Simulation summary

With r²SCAN, we obtain for Hf4TaN4 (space group I4/m) a cell volume per atom of 12.5 Å³ per atom.
Calculations on the neutral O vacancy in ScIn(AsO4)2 (space group C2/m, No. 12) (O-rich regime) with HSE06 yield an energy of formation of 2.27 eV.
With r²SCAN, we obtain for Gd2Te5 (space group Cmcm, No. 63) (remark: the magnetic order is undecided) a maximum local magnetic moment of 7.07 μB, a volume magnetization μ_0M of 0.00 T, a magnitude of the spin polarization at the Fermi level of 0.00 % and a magnetic energy difference ΔE = E_other − E_FM (lowest-energy other order) of -4 meV per magnetic atom.
Calculations on Ag3AuS2 (space group R-3m, No. 166) with r²SCAN yield a formation energy per atom of -0.10 eV/atom.